1. triclinic Hf4TaNb3O18 (hafnium tantalum niobium oxide) (#1): r²SCAN+rVV10 V/N 10.2 Å³ per atom
2. hexagonal MgBeSi (magnesium beryllium silicide) (#194): r2SCAN shear modulus 53 GPa, Young's modulus 129 GPa